{"formula": "Y4Zr3ScP4", "sg": "C2/m", "xc": "GGA-PBEsol", "average volume per atom [Å3/atom]": 20.1}
{"formula": "Y2Cu2GeSn", "sg": "P3m1, No. 156", "xc": "HSE", "density of electronic states g(E) within roughly 0.2 eV on either side of the Fermi level [states/eV per atom]": 0.111}
{"formula": "Mo2Ru4AgAl", "sg": "R-3m, No. 166", "case": "-2.4% uniaxial strain along [0001]", "xc": "r²SCAN", "density of electronic states g(E) within roughly 0.2 eV on either side of the Fermi level [states/eV per atom]": 0.304, "strain energy [meV/atom]": 8.419, "uniaxial tensile stress (negative in compression) [GPa]": -8.016}
{"formula": "Ga3NSbAs", "sg": "Cc", "xc": "PET-OMAD-S (machine-learned potential)", "S-wave velocity of the polycrystalline material [km/s]": 2.776, "Debye temperature ΘD from the average sound velocity [K]": 339.8}
{"formula": "antiperovskite Sc3InN", "case": "-3.6% uniaxial strain along [110]", "xc": "HISS", "softest optical mode frequency at q = 0 (negative if unstable) [cm^-1]": 157.1}
{"formula": "Ba8NiPt3", "sg": "R-3m, No. 166", "xc": "r2SCAN+rVV10", "density of electronic states g(E) within roughly 0.4 eV on either side of the Fermi level [states/eV per atom]": 0.621, "mixing energy relative to Ba2Pt and Ba2Ni in the R-3m structure [meV/atom]": 2.616}
{"formula": "La2Al3Ge", "sg": "Pmm2, No. 25", "xc": "HSE", "average volume per atom [Å3/atom]": 24.4}
{"formula": "MgCdZnTe3", "sg": "P1", "xc": "AM05", "hole effective mass (harmonic mean over directions) [m_e]": 0.262}
{"formula": "Y2PtCu", "sg": "Amm2, No. 38", "xc": "BEEF-vdW", "calculated E_gap [eV]": 0.00}
{"formula": "LaAuZnSb2", "sg": "P3m1", "xc": "GGA-PBEsol", "softest optical mode frequency at q = 0 (negative if unstable) [cm^-1]": 55.88}
{"formula": "Ba3CaMg2", "sg": "P4/mmm, No. 123", "xc": "r²SCAN", "remark": "doubtful", "Drude plasma energy ħω_p along the c axis [eV]": 2.335}
{"formula": "Ga5P3Sb2", "sg": "R3m", "xc": "GGA-PBEsol", "enthalpy of formation [eV atom⁻¹]": -0.21}
{"formula": "ZrPdAl", "sg": "P63/mmc, No. 194", "xc": "GGA-PBEsol", "product of resistivity and electron mean free path along the c direction [10⁻¹⁶ Ω m²]": 9.776}
{"formula": "YZrAu2Ge2", "sg": "P3m1", "xc": "GGA-PBEsol", "single-crystal elastic constant C33 [GPa]": 107.9, "single-crystal elastic constant C44 [GPa]": 56.47, "VRH Poisson's ratio": 0.324, "polycrystalline longitudinal elastic wave velocity vl [km/s]": 4.071, "S-wave velocity of the polycrystalline material [km/s]": 2.076, "Debye temperature ΘD from the average sound velocity [K]": 258.6}
{"formula": "MnAlSn", "sg": "I4mm, No. 107", "xc": "GGA-PBEsol", "a-axis lattice constant [Å]": 3.230, "lattice parameter c [Å]": 8.666, "crystallographic density Dx [g/cc]": 7.369, "⟨dNN⟩ [Å]": 2.599}
{"formula": "Au2In2S3Se", "sg": "C2", "xc": "HSE", "softest optical mode frequency at q = 0 (negative if unstable) [cm^-1]": 46.76}
{"formula": "Cs2Na2OI2", "sg": "I4/mmm, No. 139", "xc": "LDA", "remark": "doubtful", "hole effective mass (harmonic mean over directions) [m_e]": 1.723}
{"formula": "LaYAl2In2", "sg": "P-3m1, No. 164", "xc": "PET-OMAD-S (machine-learned potential)", "remark": "without LO-TO splitting", "highest phonon wavenumber at q = 0 (without LO–TO splitting) [cm^-1]": 306}
{"formula": "TaRu3B", "sg": "Pm-3m, No. 221", "xc": "SevenNet-0 (machine-learned potential)", "remark": "without LO-TO splitting", "highest phonon wavenumber at q = 0 (without LO–TO splitting) [cm^-1]": 514}
{"formula": "Ta2WSnSe8", "sg": "P3m1, No. 156", "xc": "rVV10", "average volume per atom [Å3/atom]": 23.5}
{"formula": "Cs2CoS2F", "sg": "P-3m1", "xc": "GGA-PBEsol", "calculated E_gap [eV]": 0.83}
{"formula": "Ir4As4Se3S", "sg": "R3, No. 146", "xc": "M06", "calculated E_gap [eV]": 3.19}
{"formula": "Pt4AlGa3Ge4", "sg": "P-43m, No. 215", "xc": "GGA-PBEsol", "enthalpy of formation [eV atom⁻¹]": -0.54}
{"formula": "LiSeAsS", "sg": "Pm", "xc": "rev-vdW-DF2", "compression modulus [GPa]": 34}
{"formula": "CaZn2In", "sg": "Fm-3m, No. 225", "xc": "rSCAN", "density of electronic states g(E) within roughly 0.2 eV on either side of the Fermi level [states/eV per atom]": 0.306}
{"formula": "HfZrN", "sg": "Pmn21", "xc": "GGA-PBEsol", "density of electronic states g(E) within roughly 0.2 eV on either side of the Fermi level [states/eV per atom]": 0.465, "shear modulus (VRH average) [GPa]": 94.36, "Hill Young's modulus EH [GPa]": 243.2, "free-carrier plasma energy averaged over all directions [eV]": 3.917, "directionally averaged resistivity–mean free path product [10⁻¹⁶ Ω m²]": 14.52, "VRH Poisson's ratio": 0.289}
{"formula": "Ba2ScAsS2O4", "sg": "I4/mmm", "xc": "SCAN", "remark": "doubtful: it includes the strain energy of another functional's geometry", "mixing energy relative to Ba2ScAsO6 and Ba2ScAsS6 in the Fm-3m structure [meV/atom]": 262.7}
{"formula": "kesterite copper cadmium germanium selenide", "sg": "I-4, No. 82", "xc": "LAK", "remark": "doubtful: it includes the strain energy of another functional's geometry", "enthalpy of formation [eV atom⁻¹]": -0.44}
{"formula": "Ag3BiSe4", "sg": "P-43m, No. 215", "xc": "GGA-PBEsol", "density of electronic states g(E) within roughly 0.2 eV on either side of the Fermi level [states/eV per atom]": 0.601, "shear modulus (VRH average) [GPa]": 8.59, "Hill Young's modulus EH [GPa]": 24.50, "single-crystal elastic constant C11 [GPa]": 61.02, "single-crystal elastic constant C12 [GPa]": 51.47, "single-crystal elastic constant C44 [GPa]": 12.73}
{"formula": "Na2BaSrBi2", "sg": "P-4m2, No. 115", "xc": "GGA-PBEsol", "compression modulus [GPa]": 23}
{"formula": "Lu4O", "sg": "Pm-3m, No. 221", "xc": "GGA-PBEsol", "softest optical mode frequency at q = 0 (negative if unstable) [cm^-1]": 110.5, "e-ph coupling constant": 0.660, "electronic MFP λe (T = 300 K) [nm]": 2.196}
{"formula": "IrGa", "sg": "P63/mmc, No. 194", "xc": "GGA-PBEsol", "remark": "without LO-TO splitting", "highest phonon wavenumber at q = 0 (without LO–TO splitting) [cm^-1]": 224}